First-principles data

silicon carbide (F-43m, no. 216), carbon recoil atom, struck atom bonded to 4 Si, 18.8 eV transferred, single event, 184 atoms per cell, 0 K, initial momentum ~3° off [100] and 52° off the direction to a bonded atom, C lying 4.3 Å downrange at a lateral offset of 0.2 Å | r²SCAN molecular dynamics | ΔE_pot at 2.59 fs (relative to the pristine crystal): 2.27 eV | ΔE_pot at 3.24 fs (relative to the pristine crystal): 3.34 eV | ΔE_pot at 5.26 fs (relative to the pristine crystal): 6.67 eV | ΔE_pot at 7.49 fs (relative to the pristine crystal): 9.22 eV | ΔE_pot at 10.99 fs (relative to the pristine crystal): 10.54 eV | ΔE_pot at 16.26 fs (relative to the pristine crystal): 12.17 eV
slab model of the orthorhombic Pca21 HfO₂ (111) surface (free-standing, 3 cation layers), polar axis along c, 4 H₂O adsorbed on each surface and 1 H⁺ transferred from the positive to the negative surface per 45 Å² cell | r²SCAN+rVV10 (remark: not checked against measurements) | relative polar displacement (film center/bulk, along P_bulk): 101 % | magnitude of the in-plane cation off-centering relative to the anions at the slab center: 0.225 angstrom | polar displacement of cations relative to anions at the film center, toward the positive surface: 0.183 angstrom
clean a-InGaZnO₄ slab, F atom (in ClF2; bonded to Cl, and to In of the surface) of reacted ClF3 (split into ClF2 (on In and O) and F (on Zn)), surface concentration Γ = 0.86 nm⁻² | r²SCAN ΔSCF on r²SCAN+rVV10 geometries (remark: not checked against measurements; one small patch, and a learned potential made the glass; other products may be lower; less sure, as electrons probably drifted into a level that the hole pulls down) | F 1s XPS chemical shift from gas-phase ClF₃ (reference averaged over its chemically distinct F atoms bonded to Cl): -2.24 eV | final-state (screening) part of the F 1s shift (relative to F bonded to Cl in gaseous ClF3, the mean over its unlike such atoms): -1.84 eV
amorphous indium gallium zinc oxide with an atomic ratio of In:Ga:Zn = 1:3:6, O atom (bonded to 4 Zn; 2.97 Å from the defect) at interstitial H (charge +1; as a hydroxyl; nearest metals Zn at 2.4 Å, Zn at 2.5 Å, Zn at 2.5 Å, Zn at 2.6 Å and Ga at 2.8 Å) | r2SCAN (remark: not checked against measurements; a learned potential made the glass; without the cell's charged background, about 0.2 eV higher per unit of positive charge; with the core hole its sign may differ) | initial-state oxygen 1s core-electron binding energy minus its mean value in the film without defects: 0.05 eV | initial-state oxygen 1s core-electron binding energy minus that of the same atom without the defect: 0.23 eV
amorphous In-Ga oxide (In:Ga = 1:1), O atom (bonded to 1 In and 2 Ga at 1.84 to 2.08 Å), defect-free, quenched sample 4 | r2SCAN (remark: such values missed their lab check; a learned potential made the glass) | ¹⁷O quadrupolar coupling constant C_Q: 5.55 MHz | quadrupolar asymmetry: 0.45
polar orthorhombic (Pca21) HfO2 with Er on 6.25% of the cation sites and compensating vacancies on 1.56% of the O sites, stress-free, one quasi-random Hf30Er2O63 cell, uniform polarization reversal through the tetragonal structure | PBEsol (remark: not checked against measurements; the tetragonal structure is distorted) | polarization switching barrier: 62.2 meV per formula unit | total energy change on polarization reversal with the dopant configuration frozen: 14.2 meV per formula unit | ½ΔP on switching, c-axis component: 49.8 μC/cm²
an extra H atom in amorphous Ru50Ta50, in one cell, at the most stable site, with nearby atoms Ta 1.96, Ta 1.96, Ta 1.98, Ta 1.98 Å away, without zero-point energy | PBEsol on rescaled r²SCAN geometries (remark: the same calculation in r2SCAN missed its lab check on diffusion barriers; a learned potential made the glass) | E_sol (most stable site, per atom, vs. H₂ gas): -0.44 eV
the reaction CH3C* → CH2C* + H* on Si-terminated NbSi2(10-12) | rev-vdW-DF2 (remark: this method missed its lab check; the barrier may be too low, as DFT didn't follow the whole path) | energy barrier for the surface reaction from the adsorbed initial state: 0.81 eV
single adatom of Mo on Cu(111) with one quarter of its top-layer sites taken by Zr | PBEsol (remark: the same calculation in r2SCAN+rVV10 missed its lab check on metal adatoms; the added element's arrangement is assumed) | adsorption energy relative to the free atom (negative = bound): -3.893 eV
adlayer of ScCp on Al/Sc-terminated Al3Sc(111), simulation cell of 2.03 nm² in the surface plane | rev-vdW-DF2 (remark: the surface itself rearranges; at best metastable in rev-vdW-DF2) | Φ(θ = 4.9 nm⁻²): 2.80 eV | Bader net charge per adsorbed species (mean) at 4.9/nm²: 0.31 e
CH₃NC(CH₃)NCH/CoAl(110) with mixed Al/Co termination | rev-vdW-DF2 (remark: this method missed its lab check) | formation energy w.r.t. CH₄(g) + NH₃(g) + H₂(g): 3.47 eV
intermediate of the gas-phase ligand exchange Ni(CH2CHCH2)Cp + Al(CH3)3 → Ni(CH3)Cp + Al(CH2CHCH2)(CH3)2, singlet, with both the reactant and the product bonds | PW6B95-D3(BJ)//ωB97X-D3(BJ) (remark: not checked against measurements) | ΔH(298 K) relative to separated reactants: -5.5 kJ/mol